DFT results

- cubic CoSeS (space group P2_13, no. 198): DFT (PBE) bulk modulus 111 GPa
- trigonal Ta3WC2As2 (space group P3m1, no. 156): r2SCAN meta-GGA bulk modulus 232 GPa
- monoclinic RbCd3InO5 (space group P2/m, no. 10): r2SCAN meta-GGA bulk modulus 120 GPa
- hexagonal SrYAu2Si2 (space group P-6m2, no. 187): r2SCAN meta-GGA bulk modulus 81 GPa